With r2SCAN+D3(BJ), we obtain for a sheet of Mo2S3Se (Pmc21) (3 layers) (remark: doubtful) a valence band maximum below the vacuum level of 5.89 eV.

Calculations on the (100) surface of potassium platinum antimonide (K₂PtSb₂) (Cmcm) (slab thickness = 10.3 Å) with HISS yield a valence band maximum below the vacuum level of 3.44 eV.

With HISS, we obtain for the (10-10) surface of MgZn5Se4Te2 (P31m) (6.2 Å film) a valence band maximum below the vacuum level of 6.79 eV.

Calculations on a neutral Te-on-Pt antisite in a sheet of PtTeCl2 (32-atom cell) with PBEsol yield a valence band maximum below the vacuum level of 6.82 eV.

Calculations on a sheet of HRhS2 (Pmn21) (1 layer) with TPSS yield a valence band maximum below the vacuum level of 5.48 eV.

Calculations on the (100) surface of Zn2Ge3O8 (C2/m) (9.6 Å film) with LDA yield a valence band maximum below the vacuum level of 6.73 eV.

With HSE06+D3, we obtain for a nanosheet of ScSCl (Pmmn) (3-layer) a valence band maximum below the vacuum level of 7.39 eV.

With r2SCAN+rVV10, we obtain for the (110) surface of potassium tantalum nitride (KTaN₂) (I4̄2d) (slab thickness = 6.1 Å) a valence band maximum below the vacuum level of 3.59 eV.

Calculations on the (110) surface of RbAuSeS2 (C2/c) (10.9 Å film) with sX-LDA yield a valence band maximum below the vacuum level of 5.74 eV.

Calculations on matlockite-type BaFI(100) (P4/nmm) (slab thickness = 6.9 Å) with BLYP yield a valence band maximum below the vacuum level of 4.56 eV.

With mTASK, we obtain for Mg₃BN₃(110) (P4/mmm) (slab thickness = 6.5 Å) a valence band maximum below the vacuum level of 3.39 eV.

Calculations on a nanosheet of WMoS₃Se (C2/m) (3-layer) with LDA (remark: doubtful) yield a valence band maximum below the vacuum level of 5.27 eV.